{"formula": "bcc W Σ13 (510)[001] symmetric tilt grain boundary containing B", "case": "one solute atom per 0.77 nm²", "xc": "r2SCAN", "remark": "this method missed its lab check", "segregation energy from an interstitial site in bulk W (negative if bound) (most stable site) [eV]": -4.81}
{"formula": "C at the coincidence interface of W(001) with TiN(001)", "case": "substituting for W 2.0 Å from the interface plane, one solute atom per 0.80 nm², matched at 8:9 surface cells, rotated by 45°, TiN strained by -0.2% and -0.2%", "xc": "r2SCAN", "remark": "not checked against measurements; an idealized interface, with no sites tried inside the TiN; the solute relaxes over 1 Å off that site", "segregation energy from an interstitial site in bulk W (negative if bound) [eV]": -2.44}